Computed values

We ran DFT (r2SCAN) on SnMnMg (space group #129) (ferromagnetic order) and found that its net moment is 1.13 μB/atom.

When BaInAlF6 (space group P312) is calculated with DFT (r2SCAN), the density is 3.961 g/cm³, the mean distance to the nearest neighbour is 2.013 Å, the lattice constant a is 6.096 Å, the lattice constant c is 5.120 Å and the mean distance from the Ba site to its 6 nearest neighbours is 2.566 Å.

When Mn2Fe3Pt2Ni3 (space group P4/mmm) is calculated with PET-OMat-S (machine-learned potential), the bulk modulus is 172 GPa.

We ran hybrid DFT (HSE06) on Mo$_2$Ti$_2$C$_3$N (space group #166) and found that its density of states within about 0.2 eV of the Fermi level is 0.241 states/eV per atom.

We ran DFT-LDA on MnSn$_2$Se$_3$S$_3$ (space group #8) (biaxially strained by +1.5% in the (001) plane) and found that its net moment is 0.33 μB/atom.

We ran MACE-MPA-0 (machine-learned potential) on NbCu (space group #221) and found that its energy of formation is 0.18 eV/atom.

When Al$_3$In$_4$Sb$_2$As$_5$ (space group #160) (biaxially strained by -2.4% in the (10-10) plane) is calculated with DFT (r2SCAN), the calculated band gap is 0.00 eV.

When C$_2$H$_5$N$_3$O$_3$ (space group #9) is calculated with rVV10 (remark: doubtful), the hole mass (harmonic mean over directions) is 3.406 m_e.